Formula	Symmetry	Functional	Nearest neighbours (Mg–Rh) [Å]	Nearest neighbours (Sc–Rh) [Å]	Nearest neighbours (Rh–In) [Å]
tetragonal Sc2MgRh4In	P4/mmm	r2SCAN	2.74	2.74	2.76